Computed values

r²SCAN+rVV10 gives the (101) surface of BaMgI4 (I41/a) an E_surf of 0.25 J/m².
r2SCAN gives Zr3SbO8 (P1) a formation energy of -3.15 eV per atom.
HSE06 gives neodymium tantalate (NdTaO4) (P21/c) (remark: 4f levels left out) a calculated bandgap of 5.25 eV.
r2SCAN predicts that Ni2Zn2Ge (P-3m1) has an average volume per atom of 13.4 Å^3/atom.
r2SCAN predicts that CuIn3P2S2 (P-4m2) has a magnetic moment per atom of 0.00 μB per atom.
r²SCAN+rVV10 predicts that GdIn11Ge6Te36 (P1) (remark: the magnetic order is undecided) has a magnetic moment per atom of 0.13 μB per atom.
r2SCAN gives LuHf2Pt3Sn2Bi(1 0 1) surface (I-4m2) (remark: may be polar) an E_surf of 1.66 J/m².
G0W0 from r²SCAN predicts that Li2GaAl3O4N2 (Pmc21) has a calculated difference between the direct and fundamental G0W0 band gaps without excitonic effects of 0.00 eV.
r²SCAN+rVV10 predicts that AsSe2 (P21/c) has a calculated monolayer E_g,dir − E_g of 0.05 eV, a single-layer E_vac − E_VBM (E_vac − E_F for a metal) of 5.22 eV, a work function difference ΔΦ between the two faces of a free-standing layer of 0.00 eV, a calculated band gap increase from bulk to freestanding monolayer of 0.48 eV and a net sheet magnetisation of a free-standing layer of 0 μB per nm².
r²SCAN+rVV10 gives the (100) surface of Y7As3Se6 (C2/m) an E_surf of 0.64 J/m².
r²SCAN+rVV10 gives RaB2O4 (Pbcn) a magnetic moment per atom of 0.00 μB per atom.
r²SCAN+rVV10 predicts that RbW3Te3(10-10) surface (P63/m) has an electron work function of 2.76 eV.